formula; symmetry; system; functional; result
C8H6N2O2Te4; P-1; +2% biaxial strain in (010), no Poisson relaxation; HSE06+D3(BJ); computed E_gap 0.24 eV
C8H2F4S4; C2/m; at a pressure of 4.5 GPa; rVV10; orientationally averaged effective hole mass (harmonic average) 1.374 mₑ